When strontium gallium tantalate (Sr2GaTaO6) in I4/m is calculated with r2SCAN meta-GGA, the r2SCAN-BTE phonon thermal conductivity at 300 K, maximised over all directions is 5.25 W/m·K.
We ran r2SCAN meta-GGA on Sm2Sn2O7 in Fd-3m (temperature: 300) and found that its r2SCAN-BTE phonon thermal conductivity at 300 K, maximised over all directions is 5.08 W/m·K, its average lattice thermal conductivity κ_L at 300 K without isotope scattering (Boltzmann transport equation, r2SCAN) is 5.14 W/m·K, its four-phonon (4ph) share of scattering among the phonons responsible for heat transport at 300 K from the Peierls–Boltzmann equation in r2SCAN is 7.7 %, its MFP below which phonons contribute 50% of κ_lat at 300 K (r²SCAN, BTE) is 90.9 nm, its BTE-calculated LTC along the a axis at 300 K using r2SCAN is 5.08 W/m·K and its κ_ph(300 K) parallel to b from the Peierls–Boltzmann equation at the r²SCAN level is 5.08 W/m·K.
We ran r2SCAN+rVV10 on Cd2MgSe3 in Cmc21 (temperature: 300) and found that its r2SCAN-BTE phonon thermal conductivity at 300 K, maximised over all directions is 4.38 W/m·K, its average lattice thermal conductivity κ_L at 300 K without isotope scattering (Boltzmann transport equation, r2SCAN) is 3.86 W/m·K, its four-phonon (4ph) share of scattering among the phonons responsible for heat transport at 300 K from the Peierls–Boltzmann equation in r2SCAN is 21.6 %, its MFP below which phonons contribute 50% of κ_lat at 300 K (r²SCAN, BTE) is 140.9 nm, its BTE-calculated LTC along the a axis at 300 K using r2SCAN is 3.50 W/m·K and its κ_ph(300 K) parallel to b from the Peierls–Boltzmann equation at the r²SCAN level is 3.54 W/m·K.
We ran r2SCAN meta-GGA on ordered Cd0.25Zn0.75O in P3m1 and found that its r2SCAN-BTE phonon thermal conductivity at 300 K, maximised over all directions is 15.33 W/m·K.
We ran r2SCAN meta-GGA on gallium orthoarsenate (GaAsO4) in C2221 and found that its r2SCAN-BTE phonon thermal conductivity at 300 K, maximised over all directions is 5.59 W/m·K.
We ran r2SCAN meta-GGA on calcium sulphite (CaSO3) in R-3 and found that its r2SCAN-BTE phonon thermal conductivity at 300 K, maximised over all directions is 1.79 W/m·K.
When MgO3Zn2 in Cmc21 is calculated with r2SCAN meta-GGA, the r2SCAN-BTE phonon thermal conductivity at 300 K, maximised over all directions is 29.59 W/m·K.
We ran r2SCAN+rVV10 on ordered Sn0.5Ge0.5Te in R3m and found that its r2SCAN-BTE phonon thermal conductivity at 300 K, maximised over all directions is 1.97 W/m·K.